{"formula": "As7B8P", "sg": "P3m1", "xc": "PET-MAD-S 1.6 (machine-learned potential)", "longitudinal speed of sound in a polycrystal [km/s]": 7.785, "transverse speed of sound in a polycrystal [km/s]": 4.997, "elastic Debye temperature [K]": 687.1}